| Compound | System | Theory | Remark | C 1s BE (vs. E_vac of the adsorbate-free surface, one-point calibration to experiment) [eV] |
|---|---|---|---|---|
| hydroxylated m-HfO2(001) at a bridging OH coverage of 7.6 nm⁻² | C atom (bonded to H and 2 O) of intact adsorbed HCOOH, coverage 0.95 per nm² | r2SCAN ΔSCF on r2SCAN+rVV10 geometries | its lab check passed, but had no case like this; at best metastable, as a reacted form is lower; less sure, as electrons probably drifted into a level that the hole pulls down | 294.62 |